Computed values

a mean-field microkinetic model on rev-vdW-DF2 (worse than guessing on published processes) run on thermal ALD of Ir on Ir(111) from Ir(EtCp)(cod), then N2O, doses: 10 Pa for 2 s then 100 Pa for 10 s, with 5 s purges, cod: 1,5-cyclooctadiene (remark: this model missed its lab check; the model has no sink for the precursor's carbon, so any that stays limits growth; no growth of Ir, with solid C favoured; that may be false, as this functional puts deposition too far uphill) finished: net areal density of Ir atoms added per cycle at 200 °C = 0.00 atoms/nm²